DFT results

[r2SCAN+rVV10] Ho3Ru2Ge3 (Cmcm): density = 9.77 g/cm³, E_hull (compound itself excluded from the hull) = -8 meV atom⁻¹, Fermi-level density of states = 0.37 per eV per atom
[r2SCAN+rVV10] IO₂F (P2₁2₁2₁): V/N = 14.2 Å³ per atom
[r2SCAN, of the electrons alone, at long wavelengths] Sn₂SeI₂ (R-3m): Δn = 0.746, optical index n = 3.229
[PBE] V₂AlCoO₈ (Cm): ε_s = 20.3
[DD-r2SCANH with spin-orbit coupling] defect chalcopyrite SnHg₂Se₄: DD-r²SCANH E_g(min. direct) − E_g(fundamental) = 0.00 eV
[r2SCAN+rVV10] Ga3AsTe2Br2 (P3m1): minimum CB to CB+1 separation ΔE_min around the CBM = 0.27 eV, minimum energy spacing between the highest and second-highest valence bands near the band edge = 0.00 eV, mean conduction-band effective mass parallel to the layers = 0.12 m_0
[r2SCAN] Ca₄GeSeS₄ (I4): E_form = -1.96 eV per atom
[HSE06] CuPt-ordered GaInP₂: calculated energy gap = 1.54 eV [experiment: band gap 1.85 eV (CuPt-ordered, 298 K, ordered alloy, smallest gap observed)]
[r2SCAN] Zr2SiAsTe2 (P-4m2): phonon-limited electrical resistivity at 300 K in the lowest-resistivity direction = 12.34 uOhm cm
[r2SCAN] PaSb2 (P4/nmm): E_form = -0.63 eV per atom
[r2SCAN] B2 CuLu: E_form = -0.28 eV per atom
[r2SCAN] BeMn (Pm-3m): density = 5.24 g/cm³, E_hull (compound itself excluded from the hull) = 39 meV atom⁻¹, cohesive energy per atom = 3.65 eV per atom, Fermi-level density of states = 0.31 per eV per atom
[Boltzmann transport at a constant relaxation time (r2SCAN's bands fitted to HSE06's, with spin-orbit coupling)] SrLi₄Sb₂ (R-3m), temperature: 600, bands: hse06, doping: 20: n-type Seebeck coefficient S (CRTA, n = 10²⁰ cm⁻³, T = 600 K) = -219 μV/K, electron conductivity effective mass m*_c (n = 10²⁰ cm⁻³, T = 600 K) = 0.41 m_0, complexity factor (n-type, 10²⁰ carriers/cm³, 600 K) = 5.1, (S²σ)_max for electron doping (CRTA, τ = 10 fs, T = 600 K) = 38.4 μW/(cm K²), maximum n-type power factor along the best axis at 600 K (τ = 10 fs) = 55.1 μW/(cm K²), ratio of the maximum n-type power factor along the best axis to the worst-axis power factor at the same carrier concentration and 600 K = 1.8
[PBEsol] PtLiSb (F-43m), wavelength: 633, thickness: 10: lowest principal plasma energy = 7.04 eV, reflectance at 633 nm = 84 %, −ε_1/ε_2 at 633 nm = 2.98, CIE L* = 86, a* value = 0.00, b* = 36
[r2SCAN+rVV10] NbLi₃O₄ (Pmn2₁): magnetic moment per atom = 0.00 μB per atom
[r2SCAN+rVV10] OsSbP (Pmn2₁) (remark: without LO-TO splitting): highest-frequency Γ mode without LO–TO splitting = 455 1/cm